DFT results

α-quartz silicon dioxide, pair made of a copper interstitial defect and carbon at the oxygen position, spin magnetic moments of 0 and 1 μB in charge states +3 and +2, respectively, metastable in charge state +2 | HSE06 (remark: the same atoms are lower as another defect; a lower electronic state was found; the pair isn't bound at some charges; an unsure charge correction; such values missed their lab check) | relaxation energy (charge +3, from the geometry of charge +2) 1.56 eV | relaxation energy (charge +2, from the geometry of charge +3) 1.61 eV
amorphous In-Ga-Zn oxide (In:Ga:Zn = 1:4:1), O atom (bonded to 1 In and 2 Ga; 2.78 Å from the defect) at interstitial H (charge -1; as H on metal; nearest metals Ga at 1.7 Å, Zn at 1.9 Å, Zn at 2.6 Å, Ga at 3.1 Å and Ga at 3.3 Å) | HSE06 on r2SCAN geometries (remark: such values missed their lab check; a learned potential made the glass; usually not the lowest form at this charge) | quadrupole coupling C_Q of ¹⁷O 5.43 MHz
acid hydrolysis of the Si–N bond of Si(NH₂)₂-NH in the Si(NH₂)₂NH(SiH₂NH)₃ ring (silicon nitride cluster model) with H₃O⁺ in aqueous solution, 3 additional explicit water molecules, 1 M etchant, associative pathway, not the lowest path found | PBE0-D3(BJ)/SMD//B3LYP-D4 (remark: this method missed its lab check; ωB97M-V's Si-N barriers are far below those from measured etch rates) | Gibbs energy barrier at 25 °C (largest rise from the reactants or any minimum reached first) 60.3 kJ/mol
monoclinic zirconium oxide, nickel at the zirconium position, M_tot = 2 μ_B at q = 0, M_tot = 1 μ_B at q = -1 | HISS (remark: the same atoms are lower as another defect; this method missed its lab check) | transition level above valence band (0/-1) 1.65 eV | transition level below conduction band (0/-1) 4.49 eV
amorphous In-Ga oxide (In:Ga = 1:5), Ga atom (bonded to 4 O at 1.86 to 1.92 Å), defect-free, quenched sample 8 | r²SCAN (remark: such values missed their lab check; a learned potential made the glass) | quadrupole coupling C_Q of ⁷¹Ga -11.6 MHz | field-gradient asymmetry η 0.53
reaction CH₃CH₂OH* → CH₃CHOH* + H* on Ru(0001) precovered with 1.3 DMBD per nm², 1.59 nm² cell, dmbd: 2,3-dimethylbutadiene | harmonic transition-state theory on rev-vdW-DF2 (remark: this method missed its lab check on clean surfaces' barriers; any barrier to entering the layer is left out) | log10 of the reaction probability per collision from the gas (300 °C, if the layer doesn't block it) -3.3
O-site N near the a-HfO₂/a-In₃GaZn₂O₈ interface, layer: amorphous In₃GaZn₂O₈, distance from interface 1: 0.5 Å, bonded atoms: 1 Ga + 1 Hf + 1 Zn | TASK (remark: one site in one model; a metastable level in HSE06; the glass itself may hold the carrier; includes a wider rearrangement of the stack; not converged with the cell's size; its depth differs with its charge; the same calculation in HSE06 missed its lab check) | transition level above valence band of amorphous In3GaZn2O8 (+5/+4) 1.14 eV | transition level above valence band of amorphous In3GaZn2O8 (+4/+3) 0.14 eV
wurtzite GaN (P63mc), K on Ga's site, charge -1, spin 1/2, about Cs symmetry, nucleus: K with 5 N at 2.33 to 3.12 Å, part of the defect, 2.33 Å from the atom with the most spin | DD-PBE0 on HSE06 geometries | quadrupole coupling eQVzz/h of ³⁹K 4.82 MHz | net spin on the atom (in its Voronoi cell) 0.043 electrons